Q: What does r²SCAN give for Mn substituting for Al at the Σ3 (112)[1-10] symmetric tilt grain boundary in CsCl-type NiAl (1.24 solute atoms per nm²) (remark: not checked against measurements)?
A: The E_seg at the most stable site vs. the same site type in bulk NiAl (negative if bound) is -0.15 eV.